DFT results

formula  symmetry  theory  Voigt–Reuss–Hill shear modulus [GPa]  isotropic Young's modulus in the Voigt–Reuss–Hill (VRH) scheme [GPa]  elastic constant C<sub>11</sub> [GPa]  elastic constant C<sub>12</sub> [GPa]  elastic constant C<sub>13</sub> [GPa]  elastic constant C<sub>33</sub> [GPa]
ordered Sr<sub>1.5</sub>Ca<sub>1.5</sub>As<sub>2</sub>N  #189  PET-OMAD-S+D3(BJ) (machine-learned potential)  20.18  53.89  97.35  43.13  28.35  97.33